First-principles data

L11 NiCu (space group #166), (101̄0)-oriented surface, 3.6 Å thick layer
functional: PBEsol
mean distance to the nearest neighbour: 2.380 Å
distance between the film's outermost nuclei: 2.468 Å
shortest distance between two atoms: 2.318 Å

Ni3Sb4 (space group C2/m), (001) surface, 10.4 Å film
functional: PBEsol
mean distance to the nearest neighbour: 2.537 Å
distance between the film's outermost nuclei: 8.449 Å
shortest distance between two atoms: 2.465 Å

CoNi₂Si₆ (space group #71), (001)-oriented surface, 17.1 Å thick layer
functional: PBE
mean distance to the nearest neighbour: 2.316 Å
distance between the film's outermost nuclei: 15.27 Å
shortest distance between two atoms: 2.262 Å

CsRb4Ca2As3 (space group I4/mmm), (100) surface, 5.5 Å film
functional: PBE
mean distance to the nearest neighbour: 3.278 Å
distance between the film's outermost nuclei: 9.140 Å
shortest distance between two atoms: 2.895 Å

Ru₃Co₂NiAl₆ (space group #164), (101̄0)-oriented surface, 7.1 Å thick layer
functional: PBEsol
mean distance to the nearest neighbour: 2.458 Å
distance between the film's outermost nuclei: 5.969 Å
shortest distance between two atoms: 2.396 Å

ordered In₀.₂Ga₀.₄Al₀.₄As (space group #44), (010)-oriented surface, 4.0 Å thick layer
functional: LDA
mean distance to the nearest neighbour: 2.402 Å
distance between the film's outermost nuclei: 2.919 Å
shortest distance between two atoms: 2.376 Å

RuCoAl₂ (space group #123), (110)-oriented surface, 8.2 Å thick layer
functional: PBEsol
mean distance to the nearest neighbour: 2.465 Å
distance between the film's outermost nuclei: 6.234 Å
shortest distance between two atoms: 2.396 Å

InGaZnO₄ (IGZO) (space group #160), (112̄0)-oriented surface, 5.0 Å thick layer
functional: PBEsol
mean distance to the nearest neighbour: 1.936 Å
distance between the film's outermost nuclei: 3.550 Å
shortest distance between two atoms: 1.839 Å

TiNbAlC (space group #164), (101̄0)-oriented surface, 8.0 Å thick layer
functional: PBEsol
mean distance to the nearest neighbour: 2.254 Å
distance between the film's outermost nuclei: 6.867 Å
shortest distance between two atoms: 2.035 Å

PtNiGeSi (space group #31), (100)-oriented surface, 3.5 Å thick layer
functional: PBEsol
mean distance to the nearest neighbour: 2.357 Å
distance between the film's outermost nuclei: 2.914 Å
shortest distance between two atoms: 2.316 Å

ZnS, (10-10) film, about 13 Å thick, with Se for the outermost S
functional: PBE
mean distance to the nearest neighbour: 2.348 Å
height between the outermost atoms: 11.87 Å
distance from a replaced site to the nearest atom of the rest of the film: 2.342 Å

CrMo₃C₂N₂ (space group #164), (112̄0)-oriented surface, 5.7 Å thick layer
functional: PBEsol
remark: doubtful
mean distance to the nearest neighbour: 1.996 Å
distance between the film's outermost nuclei: 4.098 Å
shortest distance between two atoms: 1.876 Å

PbSe (lead selenide), thin (110)-oriented layer, t ≈ 9 Å, outermost Pb atoms replaced with Sn
functional: PBEsol
mean distance to the nearest neighbour: 2.814 Å
height between the outermost atoms: 6.243 Å
distance from a replaced site to the nearest atom of the rest of the film: 2.786 Å

MoSi2-type Hf2Cu (space group I4/mmm), (001) surface, 11.0 Å film
functional: PBEsol
mean distance to the nearest neighbour: 2.764 Å
distance between the film's outermost nuclei: 8.713 Å
shortest distance between two atoms: 2.746 Å

VTaC₂ (space group #123), (110)-oriented surface, 6.5 Å thick layer
functional: PBE
mean distance to the nearest neighbour: 2.097 Å
distance between the film's outermost nuclei: 4.493 Å
shortest distance between two atoms: 1.979 Å

Hf₂ZrC₃ (space group #71), (010)-oriented surface, 4.6 Å thick layer
functional: PBEsol
mean distance to the nearest neighbour: 2.201 Å
distance between the film's outermost nuclei: 2.263 Å
shortest distance between two atoms: 2.193 Å